4H-SiC, Al–B complex (Al_Si–B_Si), 4H polytype, charge 0, Cs symmetry, local vibrational mode: the 2nd highest of 3, in a phonon gap by DFT-r2SCAN (remark: its lab check passed, but had no case like this; the structure may be metastable in r2SCAN) -> harmonic frequency 690 cm-1, harmonic LVM frequency for ¹⁰B instead of ¹¹B at the defect B site 694 cm-1, ω_harm (one ¹²C → ¹³C, 1.68 Å from defect B) 680 cm-1
HfCl4 adsorbed on β-Si3N4(10-10) with 4.5 NH2 and 4.5 NH per nm², coverage 0.76 per nm², intact by HSE06-D3//r²SCAN+rVV10 (remark: not checked against measurements) -> E_ad (negative values indicate attraction to the surface) -2.34 eV
N dopant at the O site of amorphous Ga-Zn-O with cation ratio Ga:Zn = 5:1, in place of an O atom that had three Ga nearest neighbors at 1.84, 1.92 and 1.96 Å by DFT-HSE06 (remark: a learned potential made the glass; not checked against measurements, and a related check on crystals missed; one site in one model) -> (-/+) level relative to the valence band maximum 2.03 eV
baddeleyite-type TiO2 with 2 Zr for Ti in 8 formula units, SG P1, 1 SQS cell, unstressed by HSE06 on r²SCAN+rVV10 geometries (remark: not checked against measurements; the baddeleyite-type cell's phonons weren't tested) -> calculated VBM–CBM gap 4.0 eV
polar orthorhombic (Pca21) ZrO2 with Ge on 12.5% of the cation sites, with the dopants filling adjacent cation planes in turn, normal to the polar phase's a axis, stress-free, Zr28Ge4O64 cell, uniform polarization reversal with the polar and spacer layers swapping roles by DFT (LDA) (remark: the same calculation in r2SCAN+rVV10 missed its lab check; real films switch at far lower fields) -> ideal coercive field from the steepest point of the switching energy profile, forward 8.5 MV/cm, E_c,int from the path's maximum slope, backward direction 6.8 MV/cm
ferroelectric LiTaO₃, B substituting for Ta, optimal growth conditions for doping, B at -4.92 eV and Ta at -8.31 eV on a chemical-potential scale where the pure elements are 0 by r²SCAN with HSE06 band edges (remark: not checked against measurements) -> formation energy at the VBM for charge state +4 -1.99 eV, formation energy at the VBM for charge state +3 -1.65 eV, formation energy at the VBM for charge state +1 2.45 eV, formation energy at the VBM for charge state 0 4.89 eV, formation energy at the VBM for charge state -2 7.72 eV, energy of defect formation with the Fermi level at the gap centre 2.29 eV
the aqueous cleavage of the Si-N bond of Si(OSi(OH)3)(OH)2-NHSiH3 (a cluster model of nitride with silica on it) by F⁻, 3 further explicit waters, etchant at 1 mol/L, associative path by r²SCAN-D4/SMD//B3LYP-D4 (remark: this method missed its lab check; the change with temperature is unreliable; ωB97M-V's Si-N barriers are far below those from measured etch rates) -> lg(k/s⁻¹) per bond from Eyring theory at 80 °C and c(etchant) = 1 mol/L 5.7
amorphous InGaZnO₄ surface at a coverage of 6.9 OH per nm², surface In atom (bonded to 4 O, and to Cl of the adsorbate; 1.4 Å below the adsorbate-free surface's top heavy atom) beside intact adsorbed Si2Cl6, 0.86 nm⁻² coverage by PBEsol ΔSCF on r²SCAN+rVV10 geometries (remark: its lab check passed, but had no case like this; one small patch, and a learned potential made the glass; the surface is metastable, as it has a lower form; at best metastable, as a reacted form is lower; a bond of the surface opens) -> In 3d5/2 CLS relative to the substrate component 1.04 eV
ferroelectric orthorhombic ZrO₂, N substituting for O, substitutional site 4a, first coordination shell 3 × Zr and 1 × O, average site-to-neighbour distance 2.23 Å by DD-RSH-CAM (remark: a charge may not be stable; this method missed its lab check) -> (2+/3+) level relative to the valence band maximum 2.35 eV, (2+/3+) level's depth below the conduction band minimum 4.12 eV, (+/2+) level relative to the valence band maximum 2.52 eV, (+/2+) level's depth below the conduction band minimum 3.95 eV, (0/+) level relative to the valence band maximum 2.65 eV, (0/+) level's depth below the conduction band minimum 3.82 eV
clean (0001) facet of Ru, reaction C5H7O2* + H2 → Hacac + H* at a full inhibitor layer of acetylacetone (enol) (bound by Hacac → C5H7O2* + ½ H2; 2.5 per nm²), cell footprint 1.57 nm² by optB88-vdW//r²SCAN+rVV10 (remark: r2SCAN+rVV10 missed its lab check on layers' densities and losses; the adsorbed molecule has a nearly broken bond) -> activation barrier from the adsorbed state 0.35 eV
Zr in P63/mmc, Nb on Zr's site at the I2 stacking fault on (0001) by PBEsol on r²SCAN geometries (remark: not checked against measurements) -> segregation energy at the site closest to the fault plane (negative = bound) -0.095 eV
diamond cubic Si in #227, N substitutional, ground-state configuration in each charge state by DD-r²SCAN -> algebraically smallest eigenvalue of P_ij, the elastic dipole tensor, in the 0 charge state (positive if the crystal expands) -17.2 eV, median of the three elastic dipole tensor eigenvalues for the defect with charge 0 (positive when the crystal tends to expand) -17.2 eV, largest principal value of the elastic dipole tensor in charge state 0 (positive for lattice expansion) -0.1 eV
bare (0001) face of alpha-phase Al₂O₃, ligand transfer O* + SiF4 → O-SiF3* + F*, which hands F to a top Al atom (originally bonded to 3 O), simulation cell with a 1.37 nm² cross-section parallel to the surface by ωB97M-V//r²SCAN+rVV10 (remark: not checked against measurements) -> E_ads before reaction (negative = bound) -2.25 eV, reaction energy with the separated reactants as the zero of energy -3.26 eV
gaseous AlCl2(NiPr2), name: dichloro(diisopropylamido)aluminium by ωB97M-V without VV10//ωB97X-D3(BJ) -> dipole moment μ 2.75 D
polar orthorhombic (Pca21) Hf0.5Zr0.5O2, (111) film at -1% biaxial strain, one quasi-random Hf16Zr16O64 cell, uniform polarization reversal with the polar and spacer layers swapping roles by r²SCAN+rVV10 -> mean anion travel with respect to the cation sublattice 0.587 Å, effective anion charge averaged over the switching path -1.96 e
bare NiAl(110), surface Ni atom (bonded to 6 Al and 4 Ni, and to Si of the adsorbate; 0.1 Å below the adsorbate-free surface's top heavy atom) beside reacted SiHCl3 (split into Cl2HSi (on Ni) and Cl (on Al and Ni)), coverage 1.08 per nm² by PBEsol ΔSCF on r²SCAN+rVV10 geometries (remark: its lab check passed, but had no case like this; other products may be lower) -> Fermi-referenced Ni 2p3/2 XPS binding energy calibrated to a single measured peak 853.46 eV, Ni 2p3/2 CLS relative to the substrate component 0.59 eV
ZrO₂ with the monoclinic P21/c structure, Ba acceptors on 6.25% of the cation sublattice, O-site vacancies (3.12%) providing charge compensation, polar-phase (111) in-plane lattice, ε_∥ = 0%, this phase in its lowest-energy epitaxial orientation, single quasirandom Zr₃₀Ba₂O₆₂ supercell by r²SCAN+rVV10 (remark: the monoclinic phase is strongly distorted) -> average Z*_Born(Ba) 2.90 e, average Z*_Born(Zr) 5.29 e, average Z*_Born(O) -2.65 e
clean (110) facet of W, reaction Si2Cl6 → SiCl3* + SiCl3*, cell footprint 1.13 nm² by r²SCAN+rVV10 (remark: not checked against measurements) -> reaction energy before product desorption, relative to the separated reactants -4.35 eV
Cl loss from SiCl₂I* to give SiClI* and Cl* on Si-terminated C49-TiSi₂(021) (a axis shortest, b axis longest) by rev-vdW-DF2 (remark: not checked against measurements; the surface itself rearranges; a bond is so stretched that an adsorbate may be little more than its pieces) -> reaction energy with each species adsorbed separately -0.59 eV
aqueous cleavage of the B-O bond of B(OH)2-OSi(OH)3 (a cluster model of borosilicate glass) by NH2OH (by its O), with 3 extra explicit water molecules and 1 M etchant, via an associative route by r²SCAN-D4/SMD//B3LYP-D4 (remark: this method missed its lab check) -> ΔG_RC relative to isolated reactants (T = 25 °C) 7.2 kJ/mol, Gibbs free energy of the first transition state (B-O bond formation) relative to the separated reactants at 25 °C 28.8 kJ/mol, relative Gibbs energy of intermediate 1 (adduct, 25 °C, separated reactants = 0) -4.5 kJ/mol, G_rel of the 2nd TS (H transfer, 25 °C, reference: reactants at infinite separation) 35.8 kJ/mol, G(INT2, adduct) − G(separated reactants) at 25 °C 37.9 kJ/mol, free energy of the third transition state (B-O bond breaking) with respect to the isolated reactants at 25 °C 42.2 kJ/mol
Ag in #225, free-standing [100] nanowire (d = 0.87 nm), 14 atoms per period by PBEsol on rescaled r²SCAN geometries (remark: not checked against measurements) -> energy per atom relative to the bulk crystal at 0 K 0.616 eV per atom, excess energy per unit nominal surface area at 0 K 1.27 J/m^2
Os in P63/mmc, (10-11) top surface, current along [-12-10], single crystal with fully diffuse surfaces by r²SCAN + a Boltzmann size-effect model -> 295 K resistivity of a 5 nm-thick film 13.6 micro-ohm cm, 295 K resistivity of a 10 nm-thick film 11.1 micro-ohm cm, 295 K resistivity of a 20 nm-thick film 9.72 micro-ohm cm
F on O's site in amorphous In-Ga-Zn oxide (In:Ga:Zn = 1:1:4), at an O site originally bonded to Ga at 1.84 Å, Zn at 1.99 Å, In at 2.18 Å, Zn at 2.25 Å by HISS (remark: a learned potential made the glass; not checked against measurements; one site in one model) -> ΔE for filling V_O with ½F₂ (q = 0 → +1, E_F = E_CBM, negative if favorable) -4.53 eV, ΔE for filling V_O with ½F₂ (q = +2 → +1, E_F = E_CBM, negative if favorable) -5.48 eV
Y in place of Hf paired with a vacancy of O at the 180° domain wall on (010) in polar orthorhombic (Pca21) HfO2, with the tetragonal pattern reversed and the polar layers in register, which is locally Pbca, charge +1, defect at (0, 0, 0) and (0.25, -0.25, -0.25) of the non-polar parent's cell, 3-fold O site, one defect per 53 Å² of wall, wall moving with oxygen staying in its cation tetrahedron by r²SCAN+rVV10 (remark: not checked against measurements; uncorrected for its images' field, which can attract the wall) -> energy barrier for the DW to step through the point defect, easy direction of motion 0.479 eV, activation energy for the domain wall to step through the defect (harder direction) 0.753 eV, overall energy barrier for the domain wall to pass the defect, easier direction 2.222 eV, overall activation energy for the domain wall to cross the defect, harder direction 2.365 eV
gas-phase cleavage of the parent ion SiH₂FCl⁺ into the fragment ion SiH₂F⁺ and atomic Cl by ωB97M-V//ωB97X-D3(BJ) (remark: not checked against measurements) -> ΔE_diss(0 K) 1.36 eV
In-substituted wurtzite AlN (16.7% cation-site substitution), (0001) layer biaxially strained by +1%, one Al₄₀In₈N₄₈ quasirandom cell, no configurational averaging by DFT (LDA) (remark: the same calculation in r2SCAN+rVV10 missed its lab check) -> in-plane optical dielectric constant (perpendicular to c) 4.91, high-frequency dielectric constant parallel to the c axis 5.11
gaseous InMeCl2, name: dichloro(methyl)indium by ωB97X-D3(BJ) -> In–C separation 2.117 Å, In(center)–Cl(ligand) distance 2.313 Å, C–In–Cl angle 124 degrees, Cl–In–Cl angle 111 degrees
single gas-phase pair of neutral Mg and Sc atoms, spin-polarized (unrestricted), lowest state found by scalar-relativistic CCSD(T) (remark: unlike r2SCAN's) -> N_α − N_β at R = 0.9 Å 1, N_α − N_β at R = 1.8 Å 3, N_α − N_β at R = 2 Å 3
gas-phase dissociation PMe2Ph → PMe2 + Ph by ωB97M-V//ωB97X-D3(BJ) (remark: not checked against measurements) -> dissociation energy at 0 K 3.61 eV
SiFCH₃* → CH₃* + SiF* on Si-terminated TaSi₂(101̄2) by harmonic transition-state theory on optB88-vdW//rev-vdW-DF2 (remark: the same calculation in rev-vdW-DF2 missed its lab check on barriers; the barrier may be too low, as DFT didn't follow the whole path) -> log10 of the forward rate constant in s⁻¹ at 200 °C 1.8, log10 of the forward rate constant in s⁻¹ at 300 °C 3.6, log10 of the forward rate constant in s⁻¹ at 400 °C 4.8, log10 of the backward rate constant in site⁻¹ s⁻¹ at 300 °C and unit coverages 2.8
the gas-phase dissociative ionization e⁻ + RuO2I → RuO2⁺ + I + 2 e⁻ by B2GP-PLYP-D3(BJ)//ωB97X-D3(BJ) (remark: not checked against measurements; includes a large, rough spin-orbit shift) -> 0 K thermochemical limit for the reaction 12.61 eV
gas-phase reaction Ru(cyclo[CHCHCHCHN])(EtCp) + Si(OH)(OSiH3)3 → Ru(EtCp)(OH) + Si(OSiH3)3(cyclo[NCHCHCHCH]), second reactant: a molecular model of a lone silanol; surface modeled: silica by PBE0-D3(BJ)//ωB97X-D3(BJ) (remark: not checked against measurements; the saddle lies below the separated products) -> enthalpic barrier at 298 K from infinitely separated reactants along the singlet reaction path 62.7 kJ/mol